Calculated properties

NiCrF6 [R-3], -3% equibiaxial strain in (0001) / HSE06 / net spin moment 0.0 μB per atom
Ru6Mn3CrNb2 [C2/m] / HISS / net spin moment 1.2 μB per atom
CuBa4O5 [I4/m] / PBEsol / net spin moment 0.1 μB per atom
VWO4 [Pmc21], on the lattice of TiVO4 / PBEsol / net spin moment 0.3 μB per atom